{"formula": "MgGaP", "sg": "P4/nmm", "xc": "MS-B86bl", "DOS within ~0.2 eV of EF [states/eV per atom]": 0.370}
{"formula": "Co2Pt8ZnCd", "sg": "I4/mmm", "xc": "r2SCAN", "remark": "without LO-TO splitting", "ω_max(Γ) [cm⁻¹]": 249}
{"formula": "Ga2AlPAs2", "sg": "P3m1", "case": "+1.5% biaxial strain in the (0001) plane", "xc": "r2SCAN", "relative change in the (0001) interplanar spacing [%]": -0.669}
{"formula": "GePb2Te3", "sg": "P-3m1", "case": "under 2 GPa pressure", "xc": "PBEsol", "lowest q = 0 optical phonon frequency ν_opt (minus sign if imaginary) [cm⁻¹]": 48.54}